Relaxed structures from a DFT study of these cases:
- an S vacancy with added H near the interface of amorphous HfO2 on monolayer MoS2
- an S vacancy near the interface of amorphous HfO2 on monolayer MoS2

They can include metastable forms and reference structures, such as a clean host or a free molecule. Learned potentials proposed many of the starting structures, and made any amorphous part.

A periodic cell (H9Hf46Mo16O96S31, charge +1), relaxed in r2SCAN+rVV10:
198
Lattice="12.6898 0 0 0 10.9897 0 0 0 19.6023" pbc="T T T"
S 4.377 1.388 1.432
S 1.218 1.36 1.486
S 7.545 1.368 1.477
S 2.812 4.134 1.495
S 5.949 4.132 1.464
S 9.16 4.122 1.517
S 12.326 4.126 1.509
S 1.229 6.888 1.502
S 4.37 6.9 1.518
S 7.554 6.893 1.497
S 10.741 6.874 1.495
S 12.333 9.639 1.496
S 2.801 9.662 1.47
S 5.98 9.665 1.504
S 9.149 9.66 1.533
S 10.738 1.389 1.55
Mo 2.844 0.499 3.007
Mo 5.919 0.511 3.013
Mo 4.393 3.167 2.996
Mo 7.531 3.208 3.03
Mo 5.964 5.965 3.046
Mo 10.752 8.708 3.046
Mo 4.389 8.754 3.049
Mo 9.123 0.484 3.084
Mo 12.331 0.456 3.081
Mo 1.239 3.199 3.051
Mo 10.743 3.226 3.091
Mo 2.813 5.965 3.068
Mo 9.136 5.97 3.051
Mo 12.337 5.967 3.059
Mo 1.234 8.724 3.052
Mo 7.543 8.723 3.061
S 1.274 1.371 4.585
S 7.463 1.408 4.608
S 10.719 1.386 4.649
S 2.855 4.069 4.596
S 5.938 4.081 4.577
S 9.115 4.138 4.61
S 12.352 4.142 4.62
S 1.241 6.886 4.622
S 4.4 6.905 4.608
S 7.542 6.884 4.607
S 10.727 6.873 4.597
S 9.144 9.604 4.586
S 12.34 9.601 4.603
S 2.842 9.698 4.599
S 5.934 9.703 4.61
H 2.962 2.408 6.396
H 9.01 10.131 6.683
H 11.283 7.452 6.937
H 9.035 3.417 7.145
O 2.516 2.045 7.169
O 12.156 7.535 7.344
O 11.948 10.707 7.266
O 12.101 2.598 7.404
H 6.309 5.431 7.412
O 9.187 10.794 7.362
Hf 10.741 1.219 7.541
O 1.629 4.749 7.624
O 6.7 6.308 7.563
O 3.656 6.644 7.631
O 5.31 3.863 7.783
O 8.979 2.824 7.915
O 4.324 9.801 7.852
O 1.933 9.785 7.97
O 5.164 1.093 8.253
Hf 3.628 4.778 8.313
O 11.037 5.015 8.335
Hf 3.14 0.467 8.374
Hf 12.664 9.307 8.393
Hf 1.016 2.931 8.469
O 7.589 8.986 8.478
Hf 0.107 5.864 8.55
Hf 6.61 2.601 8.664
Hf 3.27 8.226 8.658
Hf 6.011 10.212 8.866
O 1.311 7.53 9.055
O 7.508 0.688 9.24
O 1.162 1.115 9.256
Hf 7.227 7.048 9.262
O 10.497 0.73 9.438
O 9.135 6.438 9.421
O 10.737 8.858 9.398
Hf 9.131 10.069 9.405
O 7.493 4.403 9.546
O 2.977 3.204 9.573
Hf 9.631 4.41 9.606
O 5.324 8.096 9.584
O 0.567 4.289 9.902
O 3.741 5.551 10.185
O 3.22 0.148 10.331
O 0.462 9.73 10.34
O 12.216 6.563 10.438
O 5.965 2.546 10.523
O 11.149 3.204 10.584
O 3.079 8.284 10.776
O 8.472 8.549 10.848
O 5.819 10.577 10.796
Hf 10.236 7.362 10.943
O 8.582 2.663 11.006
O 6.535 6.228 11.095
Hf 1.194 0.516 11.193
Hf 0.89 7.962 11.176
Hf 10.336 1.578 11.323
Hf 4.658 6.983 11.316
O 8.901 10.944 11.309
Hf 7.131 1.074 11.437
O 10.275 5.351 11.38
Hf 2.998 3.983 11.477
Hf 6.884 4.168 11.562
Hf 12.213 4.696 11.675
Hf 4.082 10.184 11.901
O 1.549 5.397 11.967
O 1.832 2.295 12.081
O 11.667 8.281 12.124
O 12.084 0.764 12.185
O 4.929 4.255 12.293
O 5.285 8.605 12.497
O 2.091 10.244 12.479
Hf 8.292 9.304 12.767
O 6.896 2.442 13.043
O 8.237 4.685 13.034
O 9.316 7.401 12.988
O 1.529 7.882 13.029
O 4.571 0.642 13.062
O 3.788 6.563 13.14
O 7.169 10.888 13.186
O 9.846 1.701 13.3
O 12.339 3.564 13.367
O 9.99 9.839 13.522
O 12.216 6.137 13.61
O 2.838 4.013 13.686
Hf 1.839 6.074 13.986
Hf 11.22 0.363 14.14
Hf 1.367 2.591 14.145
Hf 11.095 7.945 14.065
O 6.064 5.959 14.191
Hf 8.578 3.027 14.291
Hf 8.098 6.294 14.396
Hf 5.07 7.75 14.35
O 7.229 8.325 14.399
Hf 1.638 9.451 14.386
Hf 5.946 0.895 14.466
Hf 4.694 4.466 14.465
O 12.291 9.591 14.552
O 1.748 0.541 14.661
O 3.602 9.114 14.819
O 10.037 6.169 15.129
O 4.835 2.504 15.15
Hf 11.608 4.783 15.166
O 0.981 4.569 15.309
O 12.489 1.764 15.35
O 1.421 7.534 15.371
O 7.57 1.796 15.544
O 10.23 3.276 15.466
O 7.848 4.535 15.514
O 3.486 5.834 15.472
O 5.75 10.303 15.664
O 10.229 0.541 15.811
O 9.967 8.715 15.873
O 2.306 2.597 16.105
O 12.033 6.579 16.366
O 5.286 7.804 16.369
O 7.897 6.939 16.476
O 5.332 4.515 16.606
Hf 7.131 8.903 16.591
O 1.68 9.679 16.632
Hf 1.317 0.724 16.715
Hf 3.938 9.522 16.841
Hf 11.268 2.101 17.04
Hf 4.272 2.458 17.109
Hf 10.216 7.115 17.103
O 11.878 4.108 17.153
Hf 0.866 7.738 17.239
O 8.125 10.538 17.161
O 3.378 0.532 17.299
Hf 1.27 3.995 17.284
Hf 7.242 5.081 17.334
O 12.116 0.129 17.414
Hf 3.848 6.001 17.448
Hf 10.304 10.19 17.352
Hf 7.789 1.562 17.515
O 1.665 5.934 17.84
O 3.106 7.927 17.797
O 5.84 1.561 17.921
O 11.651 8.461 17.931
O 0.583 2.227 18.008
O 3.291 4.008 18.048
O 5.694 9.458 18.132
O 9.789 1.288 18.192
O 7.855 3.445 18.154
O 9.218 5.66 18.221
O 8.999 8.514 18.245
O 5.713 6.117 18.514
H 5.881 10.339 18.495
H 9.596 4.872 18.629
H 5.881 6.935 18.997
H 8.878 8.351 19.186

A periodic cell (H9Hf46Mo16O96S31, charge +1), relaxed in r2SCAN+rVV10:
198
Lattice="12.6898 0 0 0 10.9897 0 0 0 19.6023" pbc="T T T"
S 1.335 1.376 1.516
S 4.479 1.404 1.465
S 7.647 1.38 1.488
S 2.925 4.144 1.531
S 6.049 4.144 1.491
S 9.27 4.129 1.526
S 12.446 4.134 1.534
S 1.342 6.896 1.531
S 7.654 6.901 1.509
S 10.854 6.881 1.504
S 2.912 9.676 1.502
S 6.083 9.675 1.521
S 9.262 9.666 1.536
S 12.453 9.65 1.515
S 10.854 1.398 1.561
S 4.472 6.913 1.552
Mo 2.952 0.512 3.042
Mo 6.028 0.522 3.031
Mo 4.5 3.18 3.034
Mo 7.64 3.219 3.043
Mo 9.232 0.493 3.087
Mo 12.445 0.468 3.102
Mo 1.354 3.209 3.089
Mo 10.853 3.234 3.105
Mo 2.921 5.972 3.103
Mo 6.072 5.977 3.07
Mo 9.244 5.979 3.058
Mo 12.446 5.976 3.079
Mo 1.346 8.732 3.079
Mo 7.654 8.734 3.07
Mo 10.863 8.717 3.055
Mo 4.499 8.766 3.078
S 1.389 1.384 4.625
S 7.577 1.419 4.62
S 2.967 4.078 4.641
S 6.056 4.094 4.602
S 9.225 4.149 4.621
S 12.453 4.152 4.643
S 4.512 6.916 4.637
S 7.659 6.898 4.619
S 10.829 6.884 4.604
S 9.258 9.614 4.591
S 12.448 9.61 4.622
S 2.95 9.706 4.629
S 6.05 9.714 4.63
S 10.819 1.391 4.658
S 1.343 6.895 4.652
H 9 10.151 6.668
H 11.208 7.33 7.016
H 4.926 1.428 7.142
H 9.048 3.436 7.158
O 2.53 1.955 7.255
O 11.904 10.635 7.293
O 12.104 2.56 7.352
H 6.312 5.445 7.363
O 12.09 7.448 7.391
O 9.143 10.81 7.359
Hf 10.756 1.182 7.534
O 6.723 6.307 7.536
O 1.633 4.728 7.616
O 3.674 6.58 7.603
O 5.386 3.834 7.782
O 8.955 2.853 7.933
O 1.834 9.664 7.909
O 4.254 9.802 7.867
O 5.258 1.132 8.003
Hf 2.877 0.357 8.335
Hf 3.642 4.697 8.274
O 11.025 4.953 8.338
Hf 1.081 2.845 8.351
Hf 12.577 9.212 8.424
O 7.56 8.957 8.466
Hf 0.116 5.775 8.569
Hf 3.249 8.147 8.631
Hf 6.759 2.696 8.687
Hf 5.983 10.144 8.808
O 1.308 7.448 9.058
O 7.43 0.673 9.215
O 1.019 1.054 9.273
Hf 7.216 6.996 9.269
O 10.449 0.719 9.433
O 9.147 6.449 9.41
O 10.685 8.857 9.415
Hf 9.082 10.069 9.399
O 5.307 8.065 9.548
O 2.979 3.202 9.58
Hf 9.634 4.42 9.623
O 7.481 4.485 9.557
O 0.585 4.223 9.914
O 3.722 5.555 10.139
O 3.149 0.167 10.307
O 0.458 9.663 10.347
O 12.175 6.535 10.426
O 5.939 2.564 10.473
O 11.106 3.198 10.602
O 5.746 10.568 10.716
O 3.061 8.274 10.755
O 8.43 8.54 10.843
O 8.515 2.646 10.92
Hf 10.208 7.359 10.959
O 6.507 6.232 11.117
Hf 1.132 0.504 11.208
Hf 0.884 7.891 11.181
Hf 10.278 1.569 11.309
Hf 4.621 6.965 11.314
O 8.831 10.945 11.292
Hf 7.046 1.058 11.407
Hf 2.925 4.002 11.44
O 10.254 5.347 11.399
Hf 6.83 4.169 11.578
Hf 12.196 4.676 11.654
O 1.51 5.466 11.943
Hf 4.025 10.187 11.855
O 1.778 2.296 12.076
O 11.65 8.257 12.125
O 12.02 0.749 12.175
O 4.873 4.266 12.272
O 5.241 8.615 12.473
O 2.069 10.259 12.49
Hf 8.252 9.304 12.758
O 4.579 0.661 12.98
O 6.865 2.446 13.01
O 8.199 4.683 13.025
O 9.284 7.403 12.988
O 1.517 7.899 13.037
O 3.761 6.563 13.144
O 7.121 10.884 13.163
O 9.794 1.71 13.28
O 12.315 3.579 13.368
O 9.953 9.844 13.501
O 12.202 6.154 13.641
O 2.777 4.038 13.666
Hf 1.789 6.085 13.995
Hf 11.172 0.37 14.136
Hf 1.332 2.6 14.144
Hf 11.064 7.951 14.064
O 6.026 5.967 14.186
Hf 8.54 3.031 14.287
Hf 5.04 7.772 14.336
Hf 5.899 0.9 14.443
Hf 4.637 4.488 14.45
Hf 8.062 6.3 14.393
O 7.194 8.329 14.389
Hf 1.602 9.463 14.39
O 12.253 9.607 14.541
O 1.722 0.551 14.663
O 3.562 9.116 14.823
O 4.783 2.512 15.118
O 10.004 6.179 15.127
Hf 11.573 4.79 15.174
O 12.45 1.765 15.341
O 0.943 4.574 15.322
O 1.365 7.545 15.379
O 7.52 1.797 15.522
O 10.192 3.277 15.455
O 7.815 4.542 15.505
O 3.431 5.835 15.476
O 5.709 10.307 15.643
O 10.179 0.55 15.804
O 9.936 8.723 15.867
O 2.268 2.606 16.104
O 11.992 6.567 16.401
O 5.249 7.811 16.361
O 7.859 6.944 16.467
O 5.292 4.516 16.588
Hf 7.088 8.908 16.589
O 1.643 9.685 16.638
Hf 1.283 0.73 16.714
Hf 3.898 9.525 16.842
Hf 11.23 2.099 17.037
Hf 4.237 2.469 17.09
Hf 10.174 7.124 17.105
O 8.083 10.544 17.145
O 11.836 4.1 17.156
Hf 0.825 7.742 17.25
O 3.345 0.54 17.29
Hf 1.23 3.997 17.293
Hf 7.206 5.083 17.326
O 12.075 0.132 17.4
Hf 3.807 6.003 17.448
Hf 10.262 10.196 17.351
Hf 7.753 1.566 17.497
O 1.628 5.937 17.849
O 3.069 7.928 17.797
O 5.807 1.571 17.9
O 11.605 8.475 17.933
O 0.547 2.224 18.007
O 3.256 4.01 18.044
O 7.829 3.447 18.136
O 5.654 9.471 18.127
O 9.751 1.283 18.189
O 9.173 5.67 18.22
O 8.947 8.525 18.241
O 5.678 6.107 18.506
H 5.839 10.349 18.495
H 9.549 4.888 18.641
H 5.844 6.899 19.03
H 8.825 8.36 19.181

A periodic cell (H9Hf46Mo16O96S31, charge -1), relaxed in r2SCAN+rVV10:
198
Lattice="12.6898 0 0 0 10.9897 0 0 0 19.6023" pbc="T T T"
S 4.403 1.522 1.4
S 2.831 9.724 1.413
S 1.21 1.512 1.458
S 7.608 1.528 1.456
S 10.769 1.541 1.547
S 2.871 4.235 1.508
S 6.015 4.266 1.468
S 9.225 4.275 1.513
S 12.367 4.257 1.501
S 1.261 6.991 1.476
S 4.411 7.014 1.499
S 7.585 7.038 1.485
S 10.776 7.009 1.481
S 9.174 9.813 1.505
S 12.354 9.777 1.465
S 5.988 9.852 1.523
Mo 2.83 0.58 2.894
Mo 5.991 0.79 3.012
Mo 1.266 3.328 3.045
Mo 4.53 3.261 3.009
Mo 7.616 3.363 3.029
Mo 2.857 6.079 3.045
Mo 6.007 6.095 3.041
Mo 9.176 6.119 3.046
Mo 12.372 6.097 3.046
Mo 1.261 8.837 3.008
Mo 4.39 8.861 3.024
Mo 7.569 8.878 3.03
Mo 10.779 8.851 3.017
Mo 9.159 0.636 3.073
Mo 12.354 0.592 3.059
Mo 10.789 3.373 3.096
S 1.344 1.479 4.538
S 7.525 1.592 4.646
S 2.933 4.178 4.58
S 6.026 4.214 4.606
S 9.175 4.298 4.617
S 12.402 4.282 4.62
S 1.285 7.012 4.596
S 4.43 7.027 4.59
S 7.571 7.046 4.59
S 10.766 7.027 4.579
S 9.165 9.744 4.555
S 12.378 9.727 4.563
S 2.855 9.831 4.559
S 5.948 9.893 4.561
S 10.752 1.516 4.654
H 2.268 1.975 6.293
H 8.98 10.124 6.648
H 11.411 7.444 6.765
H 8.991 3.381 7.132
O 2.531 2.099 7.227
O 12.182 7.514 7.348
O 11.933 10.685 7.293
O 12.09 2.559 7.428
H 6.306 5.411 7.361
O 9.175 10.743 7.367
Hf 10.715 1.193 7.494
O 6.7 6.274 7.567
O 3.638 6.586 7.645
O 1.573 4.716 7.652
O 5.323 3.833 7.807
O 8.955 2.809 7.921
O 4.301 9.78 7.876
O 1.921 9.774 8.003
O 5.158 1.062 8.283
Hf 3.595 4.699 8.255
Hf 3.128 0.464 8.393
O 11.04 4.966 8.363
Hf 12.657 9.283 8.4
Hf 0.976 2.892 8.515
Hf 0.095 5.843 8.548
O 7.575 8.945 8.491
Hf 3.258 8.186 8.65
Hf 6.609 2.569 8.655
Hf 6 10.179 8.861
O 1.302 7.499 9.073
O 7.501 0.645 9.246
O 1.116 1.075 9.301
Hf 7.213 7.007 9.26
O 10.455 0.721 9.416
O 9.126 6.399 9.426
O 10.729 8.831 9.415
Hf 9.121 10.039 9.394
O 2.97 3.132 9.565
O 7.486 4.372 9.564
Hf 9.619 4.371 9.613
O 5.304 8.044 9.578
O 0.591 4.268 9.953
O 3.707 5.495 10.153
O 3.207 0.13 10.349
O 12.198 6.532 10.443
O 0.45 9.687 10.361
O 5.967 2.504 10.524
O 11.148 3.171 10.593
O 3.068 8.246 10.774
O 5.811 10.533 10.796
Hf 10.223 7.331 10.945
O 8.459 8.511 10.854
O 8.576 2.623 11.008
O 6.516 6.188 11.097
Hf 1.182 0.471 11.216
Hf 0.88 7.918 11.185
Hf 10.327 1.538 11.311
Hf 4.63 6.919 11.298
O 8.892 10.904 11.311
Hf 7.123 1.035 11.436
O 10.26 5.318 11.388
Hf 2.955 3.957 11.453
Hf 6.863 4.129 11.563
Hf 12.196 4.673 11.686
Hf 4.074 10.135 11.897
O 1.53 5.393 11.98
O 1.812 2.26 12.087
O 11.654 8.24 12.134
O 12.066 0.725 12.188
O 4.895 4.22 12.27
O 5.27 8.55 12.483
O 2.092 10.197 12.492
Hf 8.275 9.261 12.769
O 6.877 2.403 13.045
O 8.226 4.639 13.03
O 9.302 7.361 12.992
O 1.519 7.849 13.041
O 4.566 0.576 13.076
O 3.768 6.521 13.13
O 7.16 10.85 13.193
O 9.83 1.661 13.294
O 12.326 3.535 13.372
O 9.973 9.797 13.523
O 12.201 6.104 13.623
O 2.814 3.982 13.677
Hf 1.824 6.041 13.998
Hf 11.201 0.325 14.142
Hf 1.347 2.559 14.148
Hf 11.077 7.909 14.075
O 6.05 5.91 14.166
Hf 8.56 2.981 14.296
Hf 5.053 7.7 14.339
Hf 8.083 6.251 14.393
O 7.21 8.277 14.392
Hf 1.629 9.413 14.398
Hf 5.937 0.848 14.483
Hf 4.673 4.426 14.455
O 12.279 9.556 14.547
O 1.729 0.506 14.657
O 3.594 9.075 14.825
O 4.812 2.461 15.133
O 10.023 6.131 15.131
Hf 11.592 4.747 15.177
O 12.467 1.728 15.34
O 0.967 4.535 15.316
O 1.395 7.5 15.381
O 10.216 3.237 15.46
O 7.831 4.495 15.502
O 3.476 5.803 15.462
O 7.559 1.749 15.553
O 5.737 10.265 15.694
O 10.212 0.499 15.808
O 9.956 8.671 15.872
O 2.281 2.562 16.099
O 5.272 7.753 16.344
O 12.018 6.535 16.383
O 7.885 6.888 16.466
O 5.32 4.476 16.577
Hf 7.12 8.842 16.618
O 1.672 9.644 16.634
Hf 1.305 0.687 16.713
Hf 3.941 9.485 16.853
Hf 11.25 2.057 17.041
Hf 4.255 2.429 17.102
Hf 10.203 7.081 17.114
O 8.115 10.488 17.136
O 11.858 4.066 17.151
O 3.369 0.496 17.281
Hf 1.252 3.958 17.294
Hf 7.239 5.031 17.335
Hf 0.856 7.704 17.257
O 12.106 0.085 17.39
Hf 3.839 5.966 17.449
Hf 10.288 10.155 17.368
Hf 7.766 1.502 17.54
O 1.65 5.899 17.83
O 3.088 7.884 17.773
O 5.823 1.564 17.895
O 11.633 8.432 17.925
O 0.558 2.184 17.988
O 3.274 3.98 18.022
O 7.898 3.394 18.105
O 5.693 9.296 18.146
O 9.785 1.212 18.186
O 9.192 5.633 18.215
O 8.973 8.479 18.244
O 5.704 6.048 18.484
H 9.552 4.9 18.732
H 5.886 9.965 18.819
H 5.853 6.737 19.145
H 8.837 8.309 19.184

A periodic cell (H9Hf46Mo16O96S31, net moment 1 μB), relaxed in r2SCAN+rVV10:
198
Lattice="12.6898 0 0 0 10.9897 0 0 0 19.6023" pbc="T T T"
S 4.405 1.486 1.416
S 7.599 1.492 1.446
S 2.835 9.738 1.445
S 1.209 1.489 1.462
S 10.761 1.509 1.54
S 2.842 4.232 1.495
S 5.972 4.223 1.477
S 9.187 4.232 1.518
S 12.341 4.24 1.501
S 1.251 6.984 1.486
S 4.397 6.998 1.514
S 7.572 6.986 1.488
S 10.759 6.978 1.483
S 5.993 9.755 1.492
S 9.171 9.77 1.505
S 12.354 9.751 1.474
Mo 2.822 0.618 2.953
Mo 5.997 0.642 2.973
Mo 4.415 3.245 3.008
Mo 1.251 3.322 3.042
Mo 7.568 3.314 3.031
Mo 5.985 6.061 3.045
Mo 9.158 6.077 3.047
Mo 12.356 6.077 3.049
Mo 1.257 8.828 3.023
Mo 4.409 8.847 3.042
Mo 7.566 8.826 3.034
Mo 10.772 8.819 3.022
Mo 9.15 0.598 3.064
Mo 12.344 0.568 3.066
Mo 10.766 3.337 3.092
Mo 2.837 6.064 3.057
S 1.294 1.49 4.561
S 7.5 1.518 4.611
S 10.736 1.485 4.645
S 2.877 4.172 4.598
S 5.963 4.174 4.583
S 9.142 4.251 4.613
S 12.373 4.261 4.617
S 1.265 6.997 4.604
S 4.419 7.004 4.601
S 7.562 6.997 4.597
S 10.748 6.993 4.583
S 9.163 9.711 4.556
S 12.366 9.704 4.574
S 2.853 9.82 4.568
S 5.968 9.825 4.581
H 2.297 2 6.299
H 8.995 10.121 6.665
H 11.353 7.448 6.846
H 9.02 3.395 7.143
O 2.553 2.115 7.231
O 11.94 10.683 7.279
O 12.112 2.556 7.405
H 6.309 5.409 7.401
O 12.175 7.519 7.351
O 9.185 10.759 7.366
Hf 10.732 1.196 7.519
O 1.585 4.725 7.65
O 6.714 6.277 7.563
O 3.645 6.592 7.644
O 5.333 3.844 7.803
O 8.973 2.807 7.918
O 4.313 9.788 7.871
O 1.932 9.784 7.994
O 5.169 1.069 8.282
Hf 3.607 4.706 8.271
Hf 3.139 0.472 8.399
O 11.05 4.97 8.357
Hf 12.667 9.291 8.403
Hf 0.984 2.902 8.518
O 7.586 8.954 8.487
Hf 0.104 5.849 8.555
Hf 6.617 2.576 8.662
Hf 3.269 8.195 8.651
Hf 6.009 10.185 8.866
O 1.308 7.514 9.065
O 7.512 0.654 9.247
O 1.126 1.083 9.298
Hf 7.226 7.015 9.261
O 10.481 0.718 9.428
O 9.139 6.407 9.426
O 10.738 8.836 9.411
Hf 9.13 10.044 9.401
O 2.975 3.139 9.57
O 7.498 4.377 9.561
Hf 9.631 4.378 9.618
O 5.316 8.054 9.578
O 0.594 4.278 9.948
O 3.724 5.498 10.162
O 3.215 0.134 10.35
O 12.212 6.541 10.448
O 0.457 9.698 10.36
O 5.974 2.514 10.527
O 11.161 3.176 10.593
O 3.078 8.251 10.772
O 5.819 10.543 10.799
Hf 10.234 7.337 10.946
O 8.47 8.52 10.852
O 8.589 2.633 11.009
O 6.527 6.196 11.095
Hf 1.19 0.48 11.217
Hf 0.89 7.931 11.185
Hf 10.339 1.547 11.321
Hf 4.643 6.931 11.303
O 8.905 10.913 11.313
Hf 7.135 1.043 11.436
O 10.273 5.324 11.389
Hf 2.975 3.958 11.465
Hf 6.876 4.138 11.565
Hf 12.209 4.678 11.692
Hf 4.083 10.145 11.902
O 1.544 5.387 11.984
O 1.823 2.267 12.09
O 11.664 8.252 12.135
O 12.078 0.732 12.196
O 4.913 4.227 12.281
O 5.281 8.56 12.487
O 2.098 10.201 12.49
Hf 8.287 9.271 12.769
O 6.892 2.412 13.045
O 8.236 4.652 13.034
O 9.312 7.37 12.992
O 1.527 7.852 13.04
O 4.57 0.596 13.072
O 3.783 6.528 13.135
O 7.168 10.858 13.188
O 9.841 1.67 13.3
O 12.335 3.538 13.377
O 9.982 9.807 13.528
O 12.211 6.109 13.623
O 2.83 3.985 13.684
Hf 1.836 6.046 13.998
Hf 11.211 0.332 14.147
Hf 11.088 7.917 14.072
Hf 1.36 2.564 14.151
O 6.062 5.922 14.18
Hf 8.574 2.994 14.296
Hf 5.066 7.712 14.343
Hf 8.095 6.262 14.397
O 7.224 8.289 14.396
Hf 1.635 9.419 14.396
Hf 5.946 0.862 14.473
Hf 4.687 4.434 14.461
O 12.287 9.563 14.553
O 1.742 0.511 14.661
O 3.6 9.078 14.821
O 4.829 2.472 15.144
O 10.035 6.141 15.134
Hf 11.604 4.754 15.179
O 12.482 1.732 15.35
O 0.979 4.54 15.318
O 1.407 7.504 15.382
O 7.569 1.762 15.549
O 10.226 3.246 15.468
O 7.845 4.505 15.511
O 3.486 5.808 15.469
O 5.748 10.27 15.669
O 10.222 0.51 15.815
O 9.966 8.684 15.877
O 2.299 2.566 16.105
O 12.029 6.539 16.389
O 5.283 7.768 16.359
O 7.894 6.904 16.473
O 5.33 4.485 16.593
Hf 7.127 8.864 16.599
O 1.679 9.648 16.635
Hf 1.315 0.692 16.716
Hf 3.941 9.489 16.843
Hf 11.264 2.066 17.045
Hf 4.269 2.428 17.108
Hf 10.214 7.088 17.114
O 11.874 4.071 17.158
O 8.12 10.502 17.154
O 3.378 0.501 17.289
Hf 1.267 3.963 17.293
Hf 7.243 5.047 17.336
Hf 0.865 7.708 17.255
O 12.114 0.095 17.405
Hf 10.298 10.161 17.366
Hf 7.785 1.524 17.527
Hf 3.848 5.971 17.451
O 1.665 5.902 17.842
O 3.102 7.893 17.786
O 5.838 1.541 17.908
O 11.648 8.437 17.932
O 0.577 2.191 18.001
O 3.289 3.978 18.038
O 7.876 3.41 18.134
O 5.694 9.388 18.131
O 9.791 1.238 18.193
O 9.209 5.634 18.217
O 8.992 8.486 18.25
O 5.71 6.071 18.502
H 5.887 10.222 18.584
H 9.578 4.87 18.676
H 5.872 6.821 19.088
H 8.859 8.323 19.19
